monoclinic ZrO₂ (P2₁/c, No. 14), scandium-titanium pair (Sc_Zr–Ti_Zr), charge 0, spin 1/2, about C1 symmetry, nucleus: Zr with 7 O at 2.04 to 2.26 Å, 2.18 Å from the atom with the most spin | HSE06 (remark: a lower, rearranged state exists; the isotropic part is numerically unsure by about 3 MHz; the isotropic part lacks core polarization) | isotropic ⁹¹Zr hyperfine coupling a: 10.3 MHz